amorphous multicomponent oxide with In, Ga and Zn cations in a mole ratio of 1:4:1, O atom (bonded to 1 Ga and 2 Zn; 3.16 Å from the defect) at an O vacancy holding two H (charge 0; as two H on metals; the missing O was bonded to 3 Ga and 1 Zn; nearest metals Ga at 1.7 Å, Ga at 2.0 Å, Ga at 2.4 Å, Zn at 2.7 Å and Ga at 3.5 Å) | LAK on r2SCAN geometries (remark: such values missed their lab check; a learned potential made the glass) | quadrupole coupling C_Q of ¹⁷O 4.24 MHz
SiO2/Si3N4, N atom (bonded to 1 N at 1.51 Å and 2 Si at 1.72 to 1.82 Å; 2.6 Å from the defect's centre; 3.5 Å into the amorphous Si3N4 from the interface) at interstitial O (charge 0; 2.4 Å into the amorphous Si3N4 from the interface) in a stack | HSE06 ΔSCF (remark: atoms' shifts narrowly missed their lab check; one small model of the interface; atoms move off their sites) | core-level N 1s binding-energy shift (relative to the same atom without the defect) 0.86 eV
intermediate in the aqueous oxidation of the Si-Si bond of SiH(OSiH3)2-SiH3 (a cluster model of silicon's native oxide) by peracetic acid with HF, 3 further explicit waters, etchant at 1 mol/L, its parts already together, multistep oxidation; at this point: adduct | ωB97M-V/SMD//B3LYP-D4 | Si-Si Wiberg bond order (bond to the leaving group) 0.92 | intrinsic atomic orbital charge on the central Si 1.19 e | intrinsic atomic orbital charge on the leaving Si 0.31 e
individual Cr atom on the (110) surface of Rh | r2SCAN+rVV10 (remark: this method missed its lab check on metal adatoms; the slab's magnetism may be an artefact) | adsorption energy from the free atom (negative if bound) -3.782 eV
clean W(110), O atom (in CO; bonded to C, and to W of the surface; one of 2 alike) of the adsorbed product of the step Co(C5H5)(CO)* → Co(C5H5)* + CO* (earlier: CoCp(CO)2 dissociates at its bond to CO), coverage 0.88 per nm² | r2SCAN on r2SCAN+rVV10 geometries (remark: the product may have lower forms) | Bader charge of O (ground state) -1.18 e | Bader charge of O (with the core hole, counting its charge) -0.78 e | adsorbate's gain of Bader electrons with the core hole (which overstates the charge transfer) 0.91 | range of the initial-state O 1s shifts over the like atoms (highest less lowest) 0.21 eV
Pca2₁ Hf0.5Zr0.5O2 with Ba on 3.12% and W on 3.12% of the cation sites, stress-free, one quasi-random Hf15Zr15BaWO64 cell | DFT-PBEsol (remark: not checked against measurements) | Hill bulk modulus 190 GPa | Hill shear modulus 97 GPa
alpha-gallium(III) nitride, Mn-Al pair (Mn_Ga–Al_Ga), charge -1, spin 5/2, about C1 symmetry, nucleus: Ga with 4 N at 1.91 to 1.96 Å, 3.18 Å from the atom with the most spin | DFT-HSE06 | quadrupole coupling eQVzz/h of ⁶⁹Ga -10.6 MHz | field-gradient asymmetry η 0.02 | net spin on the atom (in its Voronoi cell) 0.007 electrons | net s spin on the atom (in its PAW sphere) 0.002 electrons | net p spin on the atom (in its PAW sphere) 0.002 electrons | net d spin on the atom (in its PAW sphere) 0.002 electrons
non-crystalline In-Ga oxide of metal composition In:Ga = 2:1, O atom (bonded to 2 In and 1 Ga; 3.54 Å from the defect) at an O vacancy (charge +2; the missing O was bonded to 1 In and 2 Ga; nearest metals Ga at 2.1 Å, In at 2.2 Å, Ga at 2.6 Å, Ga at 2.8 Å and In at 3.6 Å) | DFT-r2SCAN (remark: not checked against measurements; a learned potential made the glass; includes a lasting rearrangement of the glass; without the cell's charged background, about 0.2 eV higher per unit of positive charge; with the core hole its sign may differ) | initial-state O 1s binding-energy shift (relative to its element's mean in the defect-free film) -0.33 eV | initial-state O 1s binding-energy shift (relative to the same atom without the defect) -0.07 eV
SiCH3/Pt(111) adsorption system | rev-vdW-DF2 (remark: this method missed its lab check) | formation energy (against CH4(g), SiH4(g) and H2(g)) -2.34 eV
single adatom of W on Cu(100) with one quarter of its top-layer sites taken by Zn | r2SCAN+rVV10 (remark: the adatom is metastable, as it's lower once it enters or rearranges the surface; functionals disagree on its spin; the added element's arrangement is assumed) | distance to the nearest Cu atom (at its lowest site) 2.48 Å | height above the clean surface's outermost atom (at its lowest site) 1.73 Å | Bader charge (at its lowest site) 0.20 e | magnitude of its Hirshfeld spin moment (at its lowest site) 3.38 μB
Al3InP4 in No. 215, Ru-for-In substitution (Ru_In), an ordered alloy | DFT-HSE06 (remark: less sure for a partly filled d or f shell; the host's gap may be too narrow) | transition level above valence band (+1/0) 1.08 eV | transition level below conduction band (+1/0) 1.33 eV | transition level above valence band (0/-1) 1.70 eV | transition level below conduction band (0/-1) 0.70 eV
an extra Bi atom in amorphous TiSi, relaxed from the largest voids, mean over sites | RPBE on r2SCAN geometries (remark: the same calculation in r2SCAN missed its lab check; a learned potential made the glass; single hops understate the barrier to diffusion) | barrier of the easiest single hop 1.73 eV | solution energy at the easiest hop's saddle (against bulk Bi) 3.45 eV